formula, space group, functional, volume [Å³ per atom]
In2Ga3AlAs6, P-4m2, r²SCAN, 25